Simulation summary

Co₅MnAs [P4/mmm] / PBEsol (remark: doubtful: the cells may be in different spin or electronic states, so their differences needn't come from the stated change) / total magnetic moment per atom: 0.07 Bohr magnetons per atom
MgCa₂Se₃ [Immm] / r2SCAN / volume: 24.3 Å³/atom
InCu₄Lu [F4̄3m], +1.2% biaxial strain in the (001) plane / r2SCAN / lowest optical phonon frequency at Γ (imaginary shown as negative): 110.8 cm^-1
Cd₂MgS₃ [P3m1], -3% biaxial strain in the (0001) plane / WC / calculated band gap: 1.26 eV
ordered In₀.₆Ga₀.₄P₀.₆As₀.₄ [Imm2], +2% biaxial strain in the (001) plane / r2SCAN / calculated band gap: 0.72 eV
Mg2SeTe [R-3m] / PBEsol / heat of formation: -1.02 eV atom⁻¹
Ca2CuO3 [Immm] / PBEsol+U / electronic density of states near the Fermi level (within about 0.2 eV): 0.115 states/eV per atom
Ga4Se3S5 [P1], +2.4% biaxial strain in the (001) plane / PET-OMat-S (machine-learned potential) / E(ε) − E(0): 3.887 meV atom⁻¹ / half-trace of the in-plane stress tensor (compression negative): 0.744 GPa